MoWO₆ in #143, SL with (m, n) = (1, 1) by r²SCAN-L → harmonic mean of the directional hole effective masses 5.533 m0